When Li4Cu3O6 in Cm is calculated with DFT (r2SCAN), the DOS at EF is 0.16 per eV per atom.